Computed values

Task: estimate the r²SCAN result for the complex of substitutional Pt_Ni with off-centre N_Ni in NiSi (space group Pnma, orthorhombic) (MnP-type, 96-site supercell, r = 3.27 Å (lattice-site spacing 2.69 Å), sharing 1 host neighbour(s), N environment 3 Si, 1 Ni).
Answer: minimum N-Si distance 1.80 Å and N off-site displacement 1.03 Å